Ni5Al3 in Cmmm, O at a vacancy of Ni near Ni on Al's site, replacing one 2b Al atom, with the a axis shorter than b
functional: RPBE
remark: not checked against measurements; probably only metastable against splitting into two defects; it's magnetic in only some functionals
formation energy relative to that of off-center O on Al's site, at the 2b Al site: -0.52 eV